formula, case, method, remark, ¹⁷O C_Q [MHz]
amorphous InGaZnO4 (cooled at 3 K/ps), "O atom (bonded to 2 In, 1 Ga and 1 Zn at 1.88 to 2.22 Å), defect-free, quenched sample 2", HSE06 on r²SCAN geometries, such values missed their lab check; a learned potential made the glass, 2.99